Q: What does r2SCAN meta-GGA give for 2H-niobium(IV) selenide?
A: The density of states within about 0.4 eV of the Fermi energy is 0.705 states/eV per atom.